First-principles data

Compound  Symmetry  Case  Theory  Remark  Result
L21 TiCo2Al  -  -  r²SCAN  -  mean atomic volume 12.2 Å3/atom
tetragonal Ti2RuNiSb2 (110)  I-42d  10.6 Å thick layer  BLYP  doubtful: it includes the strain energy of another functional's geometry  surface formation energy 1.09 J m-2
Ca2PtNiN  P4/mmm  Pb substituting for Pt, 1 in 6  rev-vdW-DF2  doubtful: it includes the strain energy of another functional's geometry  substitutional energy 1.29 eV
ScNi2AsO6  R3  Ti substituting for Sc, 1 in 4  GGA-PBEsol  -  substitutional energy 1.79 eV
rhombohedral Ta2BSe2  R-3m  2D form, 1-layer-thick film  rVV10  -  electronic density of states near the Fermi level (within about 0.2 eV) 0.370 states/eV per atom
InGa3PAs3  P1  (010) surface, 4.0 Å film  r²SCAN  -  electron affinity χ 3.54 eV
tetragonal MgMnPd14  P4/mmm  Mn_Pd^0 (site 1 of 5), supercell size: 32 atoms, reference: pure elements  MACE-MPA-0 (machine-learned potential)  -  ΔEf -1.05 eV
cubic Sr2Ca6Ir (111)  Fm-3m  19.5 Å thick layer  optB88-vdW  doubtful  electronic density of states near the Fermi level (within about 0.2 eV) 0.586 states/eV per atom
monoclinic MgY3Rh8  Cm  Rh_Y^0 (next to 3 Mg, 12 Rh and 1 Y), supercell size: 36 atoms, reference: pure elements  GGA-PBEsol  -  ΔEf 3.26 eV
orthorhombic Sr3Sn5  Cmcm  -  HISS  -  calculated electronic band gap 0.00 eV
orthorhombic In4Ga4As3Sb5  Pmm2  -  HISS  -  calculated max. energy gap near EF 0.416 eV; calculated energy gap between occupied and unoccupied states 0.416 eV
tetragonal Pd12In3Sn  P4/mmm  Va_In^0 (site 1 of 2), supercell size: 32 atoms, reference: pure elements  optB88-vdW  doubtful: it includes the strain energy of another functional's geometry  ΔEf 2.85 eV
monoclinic Pt2ZnSi2 (110)  C2/m  8.2 Å thick layer  HSE  -  calculated electronic band gap 0.00 eV
tetragonal Ba2MgAl7  P-4m2  Ag_Mg, site fraction 1/4  PET-OMat-S (machine-learned potential)  -  substitutional energy -0.30 eV
AuAl  P4/nmm  (101) surface, 8.8 Å film  HSE  doubtful: it includes the strain energy of another functional's geometry  surface formation energy 1.14 J m-2
tetragonal In2AlNAs2 (100)  I-4m2  4.0 Å thick layer  r²SCAN  -  calculated electronic band gap 0.73 eV